First-principles data

formula, space group, case, theory, remark, result
SiCl4(ads) → SiCl3(ads) + Cl(ads) on the Rh(100) surface, -, -, RPBE//rev-vdW-DF2, not checked against measurements, reaction energy (each species adsorbed separately) -1.66 eV
m-hafnium dioxide, -, "W incorporated on the Hf sublattice adjacent to an O-site vacancy, O site in a shell of 4 Hf, mean radius 2.20 Å, charge states 0 and -1 with net moments of 2 μB and 3 μB respectively, the -1 state being metastable", DD-r2SCAN, -, mass-weighted displacement ΔQ between the charge states (0/-1) 2.67 amu^½ Å; largest displacement of an atom between the charge states (0/-1) 0.14 Å
fluorinated wurtzite ZnO(10-10) with 11.9 F per nm², -, "Cl atom (bonded to Hf; Cl-Hf 2.33 Å) of intact adsorbed HfCl4, adsorption density 0.75 nm⁻²", HSE06 ΔSCF on r2SCAN+rVV10 geometries, "its lab check passed, but had no case like this; the surface is metastable, as it has a lower form; at best metastable, as a reacted form is lower; a bond of the surface opens", "core-level Cl 2p3/2 binding energy (from the vacuum level of the adsorbate-free surface, calibrated to one measured line) 205.10 eV"
ordered Ga0.25Al0.75P, "P-43m, no. 215", "Ag incorporated on the Ga sublattice, ordered alloy", r²SCAN, this charge state isn't settled, Bader charge of the Ag atom (defect charge +1) 0.22 e; Bader charge of the Ag atom (defect charge 0) 0.19 e
bilayer of GaSe-type Ga2SeTe (Se-Ga-Ga-Te from the bottom) on SnSe2 in AbC BccB stacking, -, "stacking listed bottom to top, anions in uppercase, layers strained to a common in-plane lattice constant", r2SCAN+rVV10, not checked against measurements, valence band maximum relative to the vacuum above (at Γ) -5.162 eV; share of the valence band maximum on layer 1 from the bottom 0.00 %; share of the valence band maximum on layer 2 from the bottom 100 %; conduction band minimum relative to the vacuum above (at M) -4.923 eV; share of the conduction band minimum on layer 1 from the bottom 97 %; share of the conduction band minimum on layer 2 from the bottom 3 %
Ga2O3 in the amorphous state, -, "O atom (bonded to 4 Ga at 1.93 to 2.10 Å), quenched sample no. 7, free of defects", r2SCAN with semicore states, such values missed their lab check; a learned potential made the glass, quadrupole coupling C_Q of ¹⁷O -1.81 MHz
gaseous CoCp(C2H4), -, name: (cyclopentadienyl)(ethylene)cobalt, G0W0@ωB97X-D3(BJ)//ωB97X-D3(BJ), not checked against measurements, "binding energy of occupied level 13 (counted from the highest, with levels of like energy grouped) 12.8 eV; binding energy of occupied level 14 (counted from the highest, with levels of like energy grouped) 12.8 eV; binding energy of occupied level 15 (counted from the highest, with levels of like energy grouped) 13.0 eV; binding energy of occupied level 16 (counted from the highest, with levels of like energy grouped) 13.3 eV; binding energy of occupied level 17 (counted from the highest, with levels of like energy grouped) 13.4 eV; binding energy of occupied level 18 (counted from the highest, with levels of like energy grouped) 13.5 eV"
"bare CoSi2(111), ending in a Si-Co-Si trilayer", -, "O atom (bonded to H and C, and to Si of the surface) of intact adsorbed tBuOH, coverage 0.91 per nm²", r2SCAN on r2SCAN+rVV10 geometries, -, "Bader charge of O (ground state) -1.32 e; Bader charge of O (with the core hole, counting its charge) -0.90 e; adsorbate's gain of Bader electrons with the core hole (which overstates the charge transfer) 0.40"